Calculated properties

PVO4 in Cmmm by SevenNet-0 (machine-learned potential) (remark: not the ground state) -> lowest optical phonon frequency at Γ (imaginary shown as negative) 112.4 1/cm
ThCo2H2 in P6/mmm by SevenNet-0 (machine-learned potential) -> lowest optical phonon frequency at Γ (imaginary shown as negative) -696.1 1/cm
Pt₂Ag₂AlAs in P4mm, (100) biaxial strain, ε = -1% by revPBE -> electronic DOS in a window of about ±0.2 eV centered on the Fermi energy 0.541 states/eV per atom
NbTaSi₂ in Cmmm by DFT-PBEsol (remark: doubtful: it includes the strain energy of another functional's geometry) -> heat of formation -0.35 eV per atom